First-principles data

1. hexagonal Mn5Ge3, -2.4% (0001) biaxial strain: r²SCAN net magnetic moment μ 1.80 Bohr magnetons per atom [lab value: unstrained Mn5Ge3 (hexagonal Mn5Si3 (D8_8) type, P63/mcm): saturation moment per atom 1.56 μB (earlier measurement)]
2. Sr4CoVO8 (Pmmn): PBE+U net magnetic moment μ 0.17 Bohr magnetons per atom
3. ZrRuMnAl (F-43m): OFR2 net magnetic moment μ 0.51 Bohr magnetons per atom
4. Fe4Co2PdNi (P4mm), uniaxial strain ∥ [110]: -2%: GGA-PBEsol net magnetic moment μ 1.90 Bohr magnetons per atom
5. SrPdFeAs2 (F222), +2.4% uniaxial strain along [001], other dimensions held: r²SCAN net magnetic moment μ 0.00 Bohr magnetons per atom
6. V3IrGaTe8 (R3m): TM net magnetic moment μ 0.12 Bohr magnetons per atom
7. CuMnO2 (P-1), +0.5% uniaxial strain along [100]: r²SCAN net magnetic moment μ 0.00 Bohr magnetons per atom
8. CrGeO4 (P-421m): vdW-DF-cx net magnetic moment μ 0.33 Bohr magnetons per atom
9. Cu2Zn2F7 (C2/m): GGA-PBEsol net magnetic moment μ 0.09 Bohr magnetons per atom
10. DyCu2Ga2 (I4/mmm): GGA-PBEsol net magnetic moment μ 0.97 Bohr magnetons per atom
11. ZrNb2VN4 (P2/m), AFM, alternating (100) planes: HSE06 net magnetic moment μ 0.00 Bohr magnetons per atom
12. FeCo2Ga4 (I4/mmm), +2.4% (001) biaxial strain: OFR2 (remark: doubtful) net magnetic moment μ 0.01 Bohr magnetons per atom
13. EuCo4P3 (P4/mmm): MS-PBEl net magnetic moment μ 0.86 Bohr magnetons per atom
14. CuCo3 (P-6m2): GGA-PBEsol net magnetic moment μ 1.16 Bohr magnetons per atom
15. LuFeNO (P4/mmm), spin spiral with a rotation angle of 90°: GGA-PBEsol net magnetic moment μ 0.00 Bohr magnetons per atom
16. rock-salt ErP, +3.6% (110) biaxial strain, out-of-plane dimension fixed: GGA-PBEsol (remark: not the ground state) net magnetic moment μ 1.39 Bohr magnetons per atom
17. Mn2PdAuSb2 (P-4m2): r²SCAN net magnetic moment μ 1.51 Bohr magnetons per atom
18. CrPt (P4/mmm): WC net magnetic moment μ 0.00 Bohr magnetons per atom
19. CrCo4Ga3 (P4/mmm): WC net magnetic moment μ 0.44 Bohr magnetons per atom [lab value: CoCr0.25Ga0.75 (alloy): saturation moment per atom 0.35 μB (0 K, quenched, bulk magnetic measurements)]
20. BaVO3 (P21/m): HSE06 net magnetic moment μ 0.20 Bohr magnetons per atom
21. C4H12F2CuN20 (P4nc): PBEsol+SOC net magnetic moment μ 0.03 Bohr magnetons per atom
22. NbMnAl (P63/mmc): HSE06 net magnetic moment μ 0.90 Bohr magnetons per atom
23. TbCuAs2 (P4/nmm), -0.75% biaxial strain in the (001) plane: GGA-PBEsol net magnetic moment μ 1.51 Bohr magnetons per atom
24. PuSe2 (P4/nmm), +0.5% (001) biaxial strain: PBEsol+SOC net magnetic moment μ 1.53 Bohr magnetons per atom